tetragonal ScMn2P2 (I4/mmm, #139)
functional: optPBE-vdW
net magnetization: 0.30 μB/atom

monoclinic ScBi3Ru2O9 (C2/m, #12), at 10 GPa
functional: r2SCAN meta-GGA
net magnetization: 0.15 μB/atom